First-principles data

Within hybrid DFT (HSE06), O-site Se (Se_O) in YAG (Y3Al5O12) is found to have a shortest Se–Al bond length, q = 0 of 2.19 Å and a displacement of Se from the lattice site in charge state 0 of 0.32 Å.